DFT results

formula & space group & case & method & remark & result & expt. \\
\hline
Sc3AlB & No. 221 & - & r²SCAN & - & ΔH_f -0.34 eV/atom & - \\
Ca8Cr3IrV4O24 & No. 2 & - & r2SCAN+U & - & maximum local moment m_max 2.31 Bohr magnetons; saturation magnetic polarisation J_s 0.00 T; E(lowest non-FM order) − E(FM) -19.7 meV per magnetic atom & - \\
Ge2TeSe & R3m & (10-17) surface & r²SCAN & - & surface energy γ 0.24 J/m^2 & - \\
orthorhombic zinc silicon nitride & No. 33 & - & r²SCAN & - & r2SCAN Boltzmann-transport lattice thermal conductivity κ_l along the best-conducting direction at 300 K 60.24 W/m·K & - \\
PrRe2Al2C & No. 123 & - & r²SCAN & - & ΔH_f -0.31 eV/atom & - \\
MgIn2Te4 (magnesium indium telluride) & No. 166 & - & HSE06+D3 & - & magnetization M 0.00 μB/atom & - \\
TbBeGeH & No. 129 & - & r²SCAN & - & mass density 7.28 g/cm³; decomposition energy ΔE_d (compound minus competing phases) 0 meV per atom; N(E_F) 0.10 per eV per atom & - \\
Ag3CuSi2Te6 & P1 & - & r2SCAN+rVV10 & - & volume 28.7 Å3/atom & - \\
SrWSiN4 & No. 1 & - & r²SCAN & - & mass density 5.54 g/cm³; decomposition energy ΔE_d (compound minus competing phases) -19 meV per atom; cohesive energy E_c 5.89 eV/atom & - \\
MgAl2GeAs4 & I-4 & - & r²SCAN & - & ΔH_f -0.47 eV/atom & - \\
Ca2Y4Te5Cl2 & No. 166 & - & r2SCAN+rVV10 & - & B_0 44 GPa & - \\
AgP2 (silver diphosphide) & No. 15 & - & r²SCAN & - & mass density 4.72 g/cm³; decomposition energy ΔE_d (compound minus competing phases) 57 meV per atom; cohesive energy E_c 3.21 eV/atom & AgP2 (P21/c): density 5.01 g/cm³ \\
Al6O3(PO4)4 & C2 & - & r²SCAN & without LO-TO splitting & highest phonon wavenumber at q = 0 (without LO–TO splitting) 1238 1/cm & - \\
TaNbSiTe4 & No. 14 & temperature: 300 & r2SCAN+rVV10 & without scattering by electrons & highest directional κ_L at 300 K (r2SCAN+vdW) 16.3 W/m·K; Tr(κ_L)/3 of the isotopically pure material at 300 K (BTE, r2SCAN functional) 11.08 W/m·K; phononic thermal conductivity κ_ph parallel to the crystallographic a axis at 300 K from the BTE at the r2SCAN level 2.30 W/m·K; lattice contribution to the thermal conductivity along b at 300 K (Boltzmann transport, r2SCAN meta-GGA) 14.59 W/m·K; lattice thermal conductivity along the c axis at 300 K (BTE, r2SCAN) 16.33 W/m·K & - \\
VO2 (vanadium(IV) oxide) & No. 14 & (110) surface & r²SCAN & - & surface energy γ 0.68 J/m^2 & - \\
CdVO3 & Cmcm & temperature: 300 & r2SCAN+U & - & four-phonon contribution to the total scattering rate of heat-carrying phonons at 300 K (BTE, r2SCAN+U) 26.5 %; mean free path at which the normalized cumulative κ_ph reaches 0.5 at 300 K in r²SCAN+U BTE calculations 16.4 nm & - \\